## a free-standing (211) film of 5 cation layers cut from antipolar orthorhombic (Pbca) Hf0.5Zr0.5O2, indexed on a 10.0 × 5.2 × 5.1 Å cell, Hf and Zr in alternate planes, in-plane lattice relaxed, with areas as cut, bare
r2SCAN+rVV10 results
remark: not checked against measurements
mean cation–anion bond length in cation layer 1 (numbered from the higher-vacuum-level side): 2.110 angstrom
mean cation–anion bond length in cation layer 2 (numbered from the higher-vacuum-level side): 2.131 angstrom
mean cation–anion bond length in cation layer 3 (numbered from the higher-vacuum-level side): 2.131 angstrom
mean cation–anion bond length in cation layer 4 (numbered from the higher-vacuum-level side): 2.131 angstrom
mean cation–anion bond length in cation layer 5 (numbered from the higher-vacuum-level side): 2.110 angstrom

## a free-standing (110) film of 10 cation layers cut from zinc blende (F-43m) GaN, indexed on a 4.5 × 4.5 × 4.5 Å cell, 2×2 cell, with 3 H2O taken up on each face per 57 Å² cell
r2SCAN+rVV10 results
remark: not checked against measurements
mean nearest-neighbor cation–anion distance in cation layer 1 from the surface (two-face average): 1.938 angstrom
mean nearest-neighbor cation–anion distance in cation layer 2 from the surface (two-face average): 1.936 angstrom
mean nearest-neighbor cation–anion distance in cation layer 3 from the surface (two-face average): 1.951 angstrom
mean nearest-neighbor cation–anion distance in cation layer 4 from the surface (two-face average): 1.948 angstrom
mean nearest-neighbor cation–anion distance in cation layer 5 from the surface (two-face average): 1.949 angstrom